1. gas-phase reaction P(iBu)Cl2 → PCl2 + iBu: PBE0-D3(BJ) interatomic distance from phosphorus to the carbon atom of the leaving ligand in the reactant 1.837 Å, sum of Wiberg-Mayer bond orders to the leaving ligand 0.96, compliance-based force constant of the bond that breaks 270 N/m, Bader fragment charge of the leaving ligand before dissociation -0.40 e, electronic dissociation energy to unrelaxed fragments 323 kJ/mol